When Al2AsB4N5 [Cm, no. 8] is calculated with rVV10, the volume is 12.9 Å³/atom.
When Hg5Se2Te3 [C2, no. 5] (+3% biaxial strain parallel to (001)) is calculated with LDA, the volume is 30.6 Å³/atom.
When La5O9Sc [Cm, no. 8] is calculated with r²SCAN (remark: doubtful), the hole mass (harmonic mean over directions) is 1.997 m_e.
We ran BLYP on AlBi2FeO6 [R3, no. 146] and found that its magnetic moment is 0.50 μB/atom.